LDA predicts that the (110) surface of rock-salt RbBr (Fm-3m) (9.7 Å film) has a γ_surf of 0.33 J/m².
PBEsol predicts that a (110)-oriented surface of L10 PdPt (film thickness 17.5 Å) has a γ_surf of 2.12 J/m².